Simulation summary

At the transition-state theory on optB88-vdW//r2SCAN+rVV10 (no better than guessing on published processes) level, the initial uptake of bis(cyclopentadienyl)cobalt after the inhibitor (dimethylamino)trimethylsilane (100 Pa; a layer with a one-molecule gap in each cell wherever it stays) on clean Co(0001) vs. amorphous SiO2 with 4.1 OH/nm² (precursor at 10 Pa) (remark: r2SCAN+rVV10 missed its lab check on sticking probabilities; first steps on ideal surfaces, not a film's selectivity; one patch of a glass that a learned potential made; the slab has a lower form; this approach missed its lab check on selectivity; uptake on Co(0001) may be too high; uptake on SiO2 may be too high) shows a log10 of the uptake rate ratio of Co(0001) to SiO2 at 150 °C of 12.8 and a log10 of the uptake rate ratio of Co(0001) to SiO2 at 250 °C of 11.4.